Formula  Case  Theory  Remark  Arrhenius activation energy of the reaction from the adsorbed state at 250 °C [eV]  log10 of the rate constant from the adsorbed state in s⁻¹ at 250 °C  Base-10 logarithm of the reactive sticking coefficient, 250 °C
amorphous SiO₂ surface bearing 4.1 OH groups per nm²  reaction O-H* + SiH(NMe2)3 → O-SiH(NMe2)2* + HNMe2 (SiH(NMe2)3 = tris(dimethylamino)silane) at a full inhibitor layer of (dimethylamino)trimethylsilane (bound by SiMe3(NMe2) + H* → SiC3H9* + C2H7N; 2.8 per nm²), less one molecule per cell,, lateral cell area 1.45 nm², under 10 Pa of gas  transition-state theory on rev-vdW-DF2//r2SCAN+rVV10  not checked against measurements; a higher saddle may lie on the way; an unconfirmed saddle; one patch of a glass that a learned potential made; the slab has a lower form; with estimated vibrations  0.94  2.2  -11.2